Simulation summary

* amorphous SiO2 with 4.1×10¹⁴ OH/cm², tris(acetylacetonato)ruthenium adsorbed on a full inhibitor layer of acetic acid (bound by AcOH + OH* → C2H3O2* + H2O; 3.4 per nm²), less one molecule per cell,, supercell area of 1.45 nm²: transition-state theory on rev-vdW-DF2//r2SCAN+rVV10 (remark: not checked against measurements; crowded by its periodic images; one patch of a glass that a learned potential made; the slab has a lower form; with estimated vibrations) Arrhenius activation energy of molecular desorption (250 °C) 0.91 eV, log10 of the rate constant of molecular desorption in s⁻¹ (150 °C) 8.4, log10 of the rate constant of molecular desorption in s⁻¹ (250 °C) 10.5, log10 of the rate constant of molecular desorption in s⁻¹ (350 °C) 11.9
* adsorbed atomic nickel on Ni/Si-terminated NiSi(111), A = 1.16 nm²: r2SCAN+rVV10//rev-vdW-DF2 (remark: not checked against measurements; lies above a mixture of thinner and denser layers in rev-vdW-DF2; may be far too high, as forms that rebuild the surface were set aside) mean formation energy per adsorbate (10.4 per nm², against Ni(s)) -0.07 eV
* TaN in Fm-3m, cubic, randomly placed C atoms on N sites, c = 5.8/100 per lattice site, or 12% relative to N sites only: r2SCAN on PBEsol geometries (remark: the perfect host distorts too) rough share of the projected density of states at the Fermi level (on Ta) 87 %, rough share of the projected density of states at the Fermi level (on N) 12 %, rough share of the projected density of states at the Fermi level (on C) 1 %
* aqueous reaction of HF with ZrF3-NHZr(OH)3 (a model cluster for the oxidised surface of zirconium nitride) that breaks the Zr–N bond, 3 added explicit waters, c(etchant) = 1 mol/L, via initial addition of the new group to the metal: ωB97M-V/SMD//B3LYP-D4 (remark: this method missed its lab check; includes the metal's uptake of water; the metal may hold too few waters; forms with a further bridge, which can be much lower, were left out) Gibbs energy of the reactant complex relative to the separated reactants (25 °C) -152.6 kJ/mol, Gibbs energy of the first transition state relative to the separated reactants (Zr-F forms, 25 °C) -127.3 kJ/mol, Gibbs energy of the intermediate relative to the separated reactants (with the bond whole and a new group other than water on the metal, 25 °C) -215.3 kJ/mol, Gibbs energy of the second transition state relative to the separated reactants (Zr-N breaks, 25 °C) -154.4 kJ/mol, Gibbs energy of the product complex relative to the separated reactants (25 °C) -247.6 kJ/mol